(112̄0) hexagonal ZnLaSi surface in P6₃/mmc, hexagonal, 4.2 Å film / r²SCAN / mean NN distance 2.621 Å / geometric slab thickness excluding atomic radii 2.300 Å / shortest interatomic distance 2.363 Å
PtCoGe in P3m1, (11-20) surface, 6.1 Å film / PBEsol / mean NN distance 2.409 Å / geometric slab thickness excluding atomic radii 4.976 Å / shortest interatomic distance 2.309 Å
(100) orthorhombic AlZnCa surface in Imm2, orthorhombic, 6.8 Å film / r²SCAN / mean NN distance 2.804 Å / geometric slab thickness excluding atomic radii 4.884 Å / shortest interatomic distance 2.634 Å
(101̄0) NiAs-type PdTe surface, 7.2 Å film / r²SCAN / mean NN distance 2.734 Å / geometric slab thickness excluding atomic radii 5.767 Å / shortest interatomic distance 2.717 Å
(110) tetragonal AgNiTi surface in I4mm, tetragonal, 13.4 Å film / r²SCAN / mean NN distance 2.497 Å / geometric slab thickness excluding atomic radii 11.26 Å / shortest interatomic distance 2.321 Å
W6Ag, (110) film, about 8 Å thick ({521} on the underlying cubic axes), with Re for the outermost W / PBEsol / mean NN distance 2.547 Å / vertical distance between the top and bottom atoms 6.862 Å / nearest-neighbour distance from a substitution site to the rest of the slab 2.423 Å
(110) monoclinic Ni₇Ir₃ surface in C2/m, monoclinic, 10.4 Å film / r²SCAN / mean NN distance 2.454 Å / geometric slab thickness excluding atomic radii 9.419 Å / shortest interatomic distance 2.409 Å
InRuO₄, (001)-cut slab, about 8 Å thick (on the ordered crystal's own axes), with Se for the outermost O / PBEsol / mean NN distance 2.011 Å / vertical distance between the top and bottom atoms 8.239 Å / nearest-neighbour distance from a substitution site to the rest of the slab 2.330 Å
Ag3Cu in P4/mmm, (110) surface, 4.0 Å film / r²SCAN / mean NN distance 2.641 Å / geometric slab thickness excluding atomic radii 2.095 Å / shortest interatomic distance 2.558 Å
(100) tetragonal CuHfSc surface in P4/nmm, tetragonal, 7.8 Å film / r²SCAN / mean NN distance 2.731 Å / geometric slab thickness excluding atomic radii 6.234 Å / shortest interatomic distance 2.673 Å
(100) orthorhombic ordered Cd₀.₅Zn₀.₅O surface in Pna2₁, orthorhombic, 14.7 Å film / HSE06 / mean NN distance 1.989 Å / geometric slab thickness excluding atomic radii 12.91 Å / shortest interatomic distance 1.845 Å
(110) orthorhombic RuTa surface in Cmmm, orthorhombic, 9.0 Å film / r²SCAN / mean NN distance 2.639 Å / geometric slab thickness excluding atomic radii 6.819 Å / shortest interatomic distance 2.535 Å